When the reaction SiF<sub>3</sub>-OHf(OH)<sub>3</sub> + H2O assisted by H<sub>3</sub>PO<sub>4</sub> (aqueous Si–O cleavage, Hf silicate cluster model) (3 additional explicit water molecules, 1 M etchant, associative mechanism) is calculated with ωB97M-V/C-PCM//B3LYP-D4 (remark: this method missed its lab check; the metal has fewer neighbors than in many solids, so may react far more easily than its film; the metal may hold too few waters; forms with a further bridge, which can be much lower, were left out), the Gibbs energy barrier at 25 °C (largest rise from the reactants or any minimum reached first, even off the path) is 59.8 kJ/mol and the log10 of the Eyring rate per bond in s⁻¹ (25 °C, 1 mol/L of etchant) is 2.3.
We ran r²SCAN ΔSCF on r²SCAN+rVV10 geometries on a surface Ge atom (bonded to 3 Si, and to Al of the adsorbate; 0.4 Å below the adsorbate-free surface's top heavy atom) beside intact adsorbed AlCl3 on clean Si<sub>0.5</sub>Ge<sub>0.5</sub>(100)-p(2×2) with buckled dimers (coverage = 0.82/nm2) (remark: its lab check passed, but had no case like this; one random arrangement of the alloy; a 3p hole stands in for the 3d one) and found that its core-level Ge 3d5/2 binding energy (from the vacuum level of the adsorbate-free surface, calibrated to one measured line) is 33.82 eV, its core-level Ge 3d5/2 binding-energy shift (relative to the substrate's own line) is -0.10 eV, its initial-state part of the Ge 3d5/2 shift (relative to the substrate's own line) is -0.16 eV and its final-state (screening) part of the Ge 3d5/2 shift (relative to the substrate's own line) is 0.06 eV.
We ran HSE06 on r²SCAN geometries on a Ga atom (bonded to 4 O; 3.96 Å from the defect) at an O vacancy (charge +2; the missing O was bonded to 2 Ga and 1 Zn; nearest metals Ga at 1.9 Å, Zn at 2.3 Å, Ga at 2.6 Å, Zn at 3.2 Å and Zn at 3.2 Å) in amorphous InGaZnO_x (In/Ga/Zn molar ratio 1/2/1) (remark: such values missed their lab check; a learned potential made the glass) and found that its quadrupole coupling C_Q of ⁷¹Ga is -20.3 MHz.
When the band of the torsion of OH bonded to Si (one mode per cell) at the reacting site after the step O-MoCl4* + SiH4 → O-MoHCl3* + SiH3Cl (earlier: MoCl5 binds at O-H and loses Cl as HCl) on hydroxylated (101) face of α-cristobalite SiO<sub>2</sub> with 4.9 OH nm⁻² present as single silanols (cell area 1.6 nm²) is calculated with r²SCAN+rVV10 (remark: not checked against measurements; noisy force constants; the product may have lower forms), the infrared intensity (per cell, field normal to the surface) is 1.7 km/mol.
When an Al vacancy near the interface of pseudomorphic Al<sub>0.5</sub>Ga<sub>0.5</sub>N on GaN(0001) (1.0 Å into Al<sub>0.5</sub>Ga<sub>0.5</sub>N from interface 2, the N-polarity (000-1) surface of GaN adjoining Al<sub>0.5</sub>Ga<sub>0.5</sub>N, 4 N first neighbours) is calculated with HSE06 (remark: one site in one model; this method missed its lab check), the effective correlation energy U (charge -1) is 0.44 eV and the effective correlation energy U (charge -2) is 0.36 eV.
When a C atom (in C8H20N2OTa; bonded to N and 3 C) of the adsorbed product of the step O-Ta(NtBu)(NEt2)2* + H2O → O-Ta(NtBu)(NEt2)(OH)* + HNEt2 (earlier: Ta(NtBu)(NEt2)3 binds at O-H and loses NEt2 as HNEt2) on amorphous Ta<sub>2</sub>O<sub>5</sub> surface at a coverage of 4.7 OH per nm² (coverage = 0.79/nm2) is calculated with HSE06 ΔSCF on r²SCAN+rVV10 geometries (remark: its lab check passed, but had no case like this; one small patch, and a learned potential made the glass; the surface is metastable, as it has a lower form; the product may have lower forms), the core-level C 1s binding energy (from the vacuum level of the adsorbate-free surface, calibrated to one measured line) is 290.46 eV.
When an O atom (bonded to 2 In and 1 Ga; 3.83 Å from the defect) at an O vacancy (charge +2; the missing O was bonded to 2 In and 1 Ga; nearest metals Ga at 2.1 Å, In at 2.3 Å, In at 2.4 Å, In at 3.4 Å and In at 3.6 Å) in indium gallium oxide (amorphous, 2 In per 1 Ga) is calculated with r²SCAN (remark: such values missed their lab check; a learned potential made the glass), the quadrupole coupling C_Q of ¹⁷O is 4.46 MHz and the field-gradient asymmetry η is 0.41.
When Cu incorporated on the B sublattice in boron nitride [F-43m, cubic] (total magnetic moment 2 μB for q = 0 and 1 μB for q = -1, metastable configuration at q = 0) is calculated with HISS + one-dimensional multiphonon theory with HSE06 coupling (remark: the carrier changes its orbital on the way; from an extrapolated curve; other routes probably dominate; such values missed their lab check badly, and real capture can be far faster), the direct multiphonon capture cross-section at 300 K (hole capture at charge -1) is 3.3e-20 cm².